DFT results

r2SCAN+rVV10 gives an MFM capacitor at 0 V (ferroelectric: tetragonal P4mm PbTiO3 (001), both electrodes: Pt (001)) (16 cation planes thick, ending in TiO2 below and PbO above, fcc Pt strained to fit the film, abrupt single-domain model, polarized away from the top interface, at the interface that the polarization points away from) (remark: not checked against measurements) a film–electrode spacing, measured from the outermost cations to the first electrode plane of 2.59 angstrom, an interface-plane rumpling on the electrode side of 0.34 angstrom, a net Bader charge on the half of the electrode adjacent to the interface of 0.72 e/nm², an average net charge on the film's outermost oxygen atoms from Bader analysis of -1.08 e and a furthest extent of the film's oxygen beyond its last cation layer towards the electrode of 0.41 angstrom.
transition-state theory on ωB97M-V//r2SCAN+rVV10 gives the reaction Si2H6 → SiH2(SiH3)* + H* on OH-terminated amorphous Al2O3 (7.2 OH nm⁻²) (1.11 nm² cell, gas at 10 Pa) (remark: r2SCAN+rVV10 missed its lab check on sticking probabilities; a lower path may exist; a product has no bond to the surface, and might desorb; includes a surface proton's move; one patch of a glass that a learned potential made; the product can fall back, so it assumes a further step that takes 1 s; the saddle may be that of another motion; the slab has a lower form; with estimated vibrations) a log10(net TOF / s⁻¹) at 150 °C, without competing reactions of -10.2, a log10(net TOF / s⁻¹) at 250 °C, without competing reactions of -10.2, a log10(net TOF / s⁻¹) at 350 °C, without competing reactions of -10.7 and a log10(net TOF / s⁻¹) at 450 °C, without competing reactions of -11.1.
transition-state theory on optB88-vdW//r2SCAN+rVV10 gives Ge2H6 adsorbed on bare Si0.5Ge0.5(100) slab whose surface dimers are buckled with p(2×2) periodicity (1.22 nm² cell) (remark: not checked against measurements; one random arrangement of the alloy) an activation energy for molecular desorption from the Arrhenius equation at 250 °C of 0.60 eV, a log10[k_des,mol (s⁻¹)] at 150 °C of 8.9, a log10[k_des,mol (s⁻¹)] at 250 °C of 10.3, a log10[k_des,mol (s⁻¹)] at 350 °C of 11.2 and a log10[k_des,mol (s⁻¹)] at 450 °C of 11.9.
PBEsol ΔSCF on r2SCAN+rVV10 geometries predicts that a surface O atom (bonded to Si, and to Al of the adsorbate; 0.4 Å below the adsorbate-free surface's top heavy atom) beside reacted Al(NMe2)3 (turned into C6H20AlN3 (with H2 from the slab, on O)) on amorphous SiO2 with 4.1 OH per nm² (coverage 0.69 per nm²) (remark: its lab check passed, but had no case like this; one small patch, and a learned potential made the glass; the surface is metastable, as it has a lower form; other products may be lower) has an O 1s core-electron binding energy (CEBE) from the adsorbate-free substrate's vacuum level on a scale anchored to one measured line of 537.30 eV and a XPS chemical shift of O 1s from the substrate component of -0.86 eV.
RPBE on rescaled r2SCAN geometries predicts that a free-standing 1.16 nm thick (110) film of Ag (Fm-3m) (8 atomic layers) (remark: not checked against measurements) has an excess energy with respect to bulk at 0 K of 0.130 eV per atom and an energy relative to bulk, normalised to the nominal surface area (T = 0 K) of 0.66 J/m^2.
B3LYP-D4/C-PCM gives the aqueous cleavage of the Si-Si bond of SiHF2-SiH3 (a cluster model of silicon) by OH⁻ (3 further explicit waters, etchant at 1 mol/L, associative path) (remark: this method missed its lab check) a free energy difference at 25 °C between the two points that fix the ωB97M-V barrier (upper minus lower) of 58.1 kJ/mol.
r2SCAN-D4//PBE0-D3(BJ) predicts that the gas-phase reaction SiMe3Cl + HF → SiMe2FCl + CH4 has a molar enthalpy of reaction, Δ_rH_m, at 298 K of -150.6 kJ/mol.
LDA gives Pca2_1 ZrO2:Si with 6.25% Si on the cation sublattice and 3.12% uncompensated O vacancies on the O sublattice (stress-free, one quasi-random Zr30Si2O62 cell, uniform polarization reversal with oxygen crossing the cation planes, through Pbcm) (remark: not checked against measurements) a ferroelectric switching barrier of 173.6 meV per formula unit, an energy of the switched state relative to the initial state, with the dopant sites unchanged of 43.5 meV per formula unit and a ½ΔP on switching, c-axis component of 74.4 μC/cm2.
ωB97M-V//ωB97X-D3(BJ) gives gaseous AlMe2(SMe) (name: (methanethiolato)dimethylaluminium) a proportion of Al 3p character in the extra electron's orbital in the optimised anion structure of 46 %, a proportion of Al 3s character in the extra electron's orbital in the optimised anion structure of 18 %, a proportion of S 3p character in the extra electron's orbital in the optimised anion structure of 7 %, a proportion of H 1s character in the extra electron's orbital in the optimised anion structure of 6 %, a proportion of C 2p character in the extra electron's orbital in the optimised anion structure of 5 % and a portion of the geometry-optimised anion's extra-electron orbital falling outside the shells occupied in the free atoms of 14 %.
BEEF-vdW on rescaled rev-vdW-DF2 geometries gives the Si-terminated ZrSi2(021) surface with one Si atom at 5.6 Å depth replaced by N (axes c < a < b) (remark: the same calculation in rev-vdW-DF2 missed its lab check on pure metals) an E_form(N_Si) with respect to NH3(g) − 3/2 H2(g) and solid Si of 2.43 eV.
detailed balance with unit sticking on r2SCAN+rVV10//rev-vdW-DF2 predicts that NO(ads) on PtSi(011) (b < a < c setting) with outermost Si layer (remark: the same calculation in rev-vdW-DF2 missed its lab check on binding energies) has a log10 of the rate constant for desorption in s⁻¹ at 200 °C of 1.4, a log10 of the rate constant for desorption in s⁻¹ at 300 °C of 4.1 and a log10 of the rate constant for desorption in s⁻¹ at 400 °C of 6.0.
GGA-PBEsol gives the polar Pca2₁ phase of Hf0.5Zr0.5O2 with 6.25 cat.% Ca and compensating vacancies on 3.12% of O sites ((001) film at 0% biaxial strain, one quasi-random Hf15Zr15Ca2O62 cell, single domain, axis 1 the long one and 3 along the polarization as counted from fluorite) (remark: not checked against measurements) a stiffness tensor element c44 of 79 GPa, a stiffness tensor element c55 of 72 GPa and a stiffness tensor element c66 of 103 GPa.
r2SCAN+rVV10 predicts that ZnO (wurtzite), Na content 4.17% and Ga content 4.17% of cation sites (stress-free, one quasi-random Zn44Na2Ga2O48 cell, single domain) (remark: this method missed its lab check) has a piezoelectric strain coefficient d33 of 13.0 pm/V, a piezoelectric strain coefficient d31 of -6.4 pm/V, a piezoelectric strain coefficient d15 of -14.2 pm/V and a piezoelectric strain coefficient d33,f of a laterally clamped film, along c of 6.20 pm/V.
B2GP-PLYP-D3(BJ)//ωB97X-D3(BJ) gives gaseous RuMe3⁺ (triplet, cation of: trimethylruthenium) (remark: the singlet is spin-contaminated, so the true gap is probably about twice this) a singlet energy relative to the triplet (without ZPE) of 0.38 eV.
optB88-vdW//rev-vdW-DF2 predicts that Sc(acac)3 adsorbed on Sc/Si-terminated ScSi(010) (axes c < a < b) (acac: acetylacetonate) (remark: the same calculation in rev-vdW-DF2 missed its lab check on binding energies; the program warned about an electronic state) has a harmonic Gibbs free energy of adsorption at 10 Pa and 200 °C of -4.14 eV, a harmonic Gibbs free energy of adsorption at 10 Pa and 300 °C of -3.77 eV and a harmonic Gibbs free energy of adsorption at 10 Pa and 400 °C of -3.39 eV.
harmonic transition-state theory on RPBE//rev-vdW-DF2 predicts that the reaction AlH2(Cp)* → AlH2* + (Cp)* on Al-terminated θ-CuAl2(001) has a log10 of the rate constant of the forward reaction in s⁻¹ at 200 °C of 5.6, a log10 of the rate constant of the forward reaction in s⁻¹ at 300 °C of 6.6, a log10 of the rate constant of the forward reaction in s⁻¹ at 400 °C of 7.2, a common logarithm of the rate constant of the back reaction in s⁻¹ per site, at 300 °C and unit coverages of 7.2 and a log10 of the reactive sticking probability at 300 °C of -1.7.
BEEF-vdW on rescaled rev-vdW-DF2 geometries gives tin incorporated at one lattice site of the silicon plane that terminates the (112) surface of tetragonal WSi2 (remark: the same calculation in rev-vdW-DF2 missed its lab check on pure metals) a formation energy of substitutional Sn on the Si site (relative to bulk solid α-Sn and Si) of -0.57 eV and a segregation energy relative to the equivalent site 4.4 Å below the surface (negative if this site is favored) of -2.79 eV.
LAK on r2SCAN geometries predicts that an O atom (neighbours Zn at 1.96 Å (which has 4 O), In at 2.04 Å (5 O), In at 2.14 Å (5 O); 3.66 Å from the defect) at an O vacancy holding two H (charge +1; as two H on metals; the missing O was bonded to 2 In and 1 Zn; nearest metals Zn at 1.8 Å, In at 2.1 Å, In at 2.2 Å, In at 3.2 Å and In at 3.4 Å) in amorphous oxide of In and Zn in the atomic ratio 1:1 (remark: a learned potential made the glass; the structure isn't a minimum in HSE06; this form is never the stable one in HSE06) has a N_s↑ − N_s↓ in the atom's PAW sphere of 0.002 electrons and an on-site p spin magnetisation within the PAW radius of 0.060 electrons.
rev-vdW-DF2//r2SCAN+rVV10 predicts that the reaction Hf(MeCp)2Me(OMe) → C14H19HfO* + H* (by C-H scission; Hf(MeCp)2Me(OMe) = methoxo(methyl)bis(methylcyclopentadienyl)hafnium) at a full inhibitor layer of acetic acid (bound by AcOH → C2H3O2* + ½ H2; 7.4 per nm²), less one molecule per cell, on W (110), bare (1.48 nm² cell) (remark: not checked against measurements; an unconfirmed saddle) has a transition-state energy relative to the separated reactants of 2.11 eV, a reaction barrier from the adsorbed state of 2.56 eV and a transition-state energy difference between the inhibited and uninhibited surfaces (inhibited − uninhibited, each at its best site) of 4.50 eV.
rev-vdW-DF2 predicts that Ag_S in free-standing monolayer 2H-WS2 (remark: a lower bound, as the guest's own compounds aren't counted; not checked against measurements) has a neutral dopant formation energy in W-rich conditions with fcc Ag as the dopant reference of 2.47 eV and a neutral dopant formation energy in S-rich conditions with fcc Ag as the dopant reference of 3.72 eV.
rev-vdW-DF2 predicts that (CH3)3CN* → CH3C(CH2)(CH3)N* + H* on Mo(321) has a r(C···H) of the scissile bond in the transition structure of 1.53 angstrom, an imaginary frequency of the transition state (magnitude, rigid slab) of 1041 cm-1, a net atomic Bader charges summed over the adsorbate in the transition state of -1.29 e and a zero-point vibrational energy correction to the forward reaction barrier of -0.18 eV.
GGA-PBEsol gives the monoclinic P21/c phase of ZrO2 with 6.25 cat.% Y, a compensating O-vacancy site fraction of 1.56% and an uncompensated one of 3.12% (stress-free, one quasi-random Zr30Y2O61 cell) (remark: not checked against measurements) a ΔE relative to the polar Pca2_1 phase of -32.3 meV per formula unit.
DD-PBE0 gives N on O's site in amorphous In-Ga-Zn oxide (In:Ga:Zn = 1:1:4) (at an O site originally bonded to Zn at 1.87 Å, Zn at 1.92 Å, Zn at 1.93 Å, In at 2.24 Å, Fermi level at the conduction band minimum, against ½N2 and ½O2) (remark: a learned potential made the glass; not checked against measurements, and a related check on crystals missed; one site in one model) an E_f (q = +1) of 5.90 eV and an E_f (q = -1) of 3.86 eV.
transition-state theory with Eckart tunneling on PW6B95-D3(BJ)//ωB97X-D3(BJ) gives the gas-phase reaction MoF6 + Si(NH2)(OSiH3)3 → Mo(NHSi(OSiH3)3)F5 + HF (second reactant: a molecular model of an amino group on oxide; surface modeled: silicon oxynitride) (remark: not checked against measurements) a log10 k_HPL at 100 °C (k in cm³/molecule/s) of -25.3, a log10 k_HPL at 200 °C (k in cm³/molecule/s) of -23.5, a log10 k_HPL at 300 °C (k in cm³/molecule/s) of -22.3 and a log10 k_HPL at 400 °C (k in cm³/molecule/s) of -21.4.
binary-encounter-Bethe (BEB) theory on Hartree-Fock orbitals with an ωB97M-V threshold gives gaseous SnH3(SMe) (name: trihydrido(methanethiolato)tin) (remark: not checked against measurements) a total EI cross section (70 eV) of 11.8 Å², a total EI cross section (100 eV) of 11.0 Å², a total EI cross section (200 eV) of 8.18 Å², a total EI cross section (500 eV) of 4.56 Å² and a total EI cross section (1000 eV) of 2.71 Å².
r2SCAN with semicore states predicts that a Zn atom (bonded to 4 O at 1.90 to 2.04 Å) in amorphous In-Ga-Zn oxide (In:Ga:Zn = 4:2:3) (defect-free, quenched sample 6) (remark: such values missed their lab check; a learned potential made the glass) has a ⁶⁷Zn C_Q of 19.0 MHz.
GGA-PBEsol gives Pca2_1 HfO2:Sc with 6.25% Sc on the cation sublattice and 1.56% compensating plus 3.12% uncompensated V_O on the O sublattice (stress-free, one quasi-random Hf30Sc2O61 cell) (remark: not checked against measurements) a tr(ε^S)/3 (static, relative) of 22.6, a mean electronic dielectric constant of 5.55, an ε_aa(0) at fixed strain, a being the long axis of 20.1, an ε_b at fixed strain (static) of 24.1 and an ε_33^S (static, polar axis c) of 23.4.
ωB97X-D3(BJ) predicts that gaseous WO(NH2)2 (name: diamidooxotungsten) has a zero-point vibrational energy of 1.471 eV, a smallest harmonic wavenumber of 160 cm-1 and a maximum harmonic vibrational wavenumber of 3676 cm-1.
HSE06 + a hydrogenic model with r2SCAN's band mass predicts that interstitial P in wurtzite InN (P63mc) (remark: an unsure finite-size correction; a lower state may be missing; this method missed its lab check) has a (1+/0) donor level above the valence band of 0.68 eV and a (1+/0) donor level below the conduction band of 0.00 eV.
r²SCAN gives the polar Pca2₁ phase of Hf0.5Zr0.5O2 with 6.25 cat.% Sn ((001) film at 0% biaxial strain, one quasi-random Hf15Zr15Sn2O64 cell) (remark: not checked against measurements) a tr(ε^S)/3 (static, relative) of 23.7, a static dielectric constant normal to the film at fixed strain of 25.7, a mean electronic dielectric constant of 4.85, an ε_aa(0) at fixed strain, a being the long axis of 20.0, an ε_b at fixed strain (static) of 25.5 and an ε_33^S (static, polar axis c) of 25.7.
r2SCAN-D4//ωB97X-D3(BJ) gives the loss of CO from Mn(OH)(CO)3 to give Mn(OH)(CO)2 in the gas phase (remark: not checked against measurements; a ground state's spin is unsure) a BDE at 0 K of 2.06 eV.
ωB97M-V//ωB97X-D3(BJ) gives the gas-phase dissociation InH(NEt2)⁻ → InH + NEt2⁻ (remark: not checked against measurements) a ΔE_diss(0 K) of 2.04 eV.